Within ωB97M-V/SMD//B3LYP-D4, Si-C bond breaking by HF in the water-solvated Si(OH)3-CH3 cluster model of a low-permittivity organosilicate (3 further explicit waters, etchant at 1 mol/L, a second alternative to the lowest path found, dissociative path) (remark: this method missed its lab check; rough, as a constrained structure stands in for a saddle) is found to have a Gibbs energy of activation at 25 °C taken as the largest increase from the reactants or any preceding minimum of 184.5 kJ mol⁻¹.